Computed values

According to PBEsol+SOC, AlFeRu2 (space group Fm-3m) (remark: not the ground state) has an average DOS within approximately ±0.2 eV of the Fermi level of 0.705 states/eV per atom, a maximum local spin moment of 2.603 Bohr magnetons and a maximum absolute site-resolved orbital moment m_orb of 0.076 Bohr magnetons. At the hybrid DFT (HSE06) level, NiCoTi2 (space group I4/mmm) shows an average DOS within approximately ±0.2 eV of the Fermi level of 0.873 states/eV per atom. At the DFT (PBEsol) level, W shows an average DOS within approximately ±0.2 eV of the Fermi level of 0.471 states/eV per atom and a Fermi velocity averaged over the Fermi surface of 8.246 10⁵ m/s. At the OFR2 level, Bi4As3Se (space group Pm) shows an average DOS within approximately ±0.2 eV of the Fermi level of 0.395 states/eV per atom.